[DFT-r2SCAN] IrCo6Ni5 (Cmmm), +3% uniaxial strain along [001]: first-shell Ir bond distance (max.) = 2.610 Å, mean strain normal to the load axis = -0.917 %
[DFT-r2SCAN] Ta2V4FeIr (Pm), -0.5% uniaxial strain along [010]: first-shell Ir bond distance (max.) = 2.784 Å, mean strain normal to the load axis = 0.119 %
[DFT-PBEsol] Ti₆Co₅Ir (Immm, No. 71), uniaxially strained by -2% along [010]: first-shell Ir bond distance (max.) = 2.971 Å, mean strain normal to the load axis = 0.710 %
[DFT-r2SCAN] Nb5Ir7 (Pmm2), at 4 GPa: first-shell Ir bond distance (max.) = 2.904 Å, (V − V_0)/V_0 = -1.363 %
[DFT-HSE06] IrSbP (P2₁/c, No. 14), +1.6% (001) biaxial strain: first-shell Ir bond distance (max.) = 2.827 Å, out-of-plane strain normal to (001) = -0.782 %
[DFT-PBEsol] Ir₃Fe (Cmcm, No. 63), +2% (001) biaxial strain: first-shell Ir bond distance (max.) = 2.807 Å, out-of-plane strain normal to (001) = -1.472 %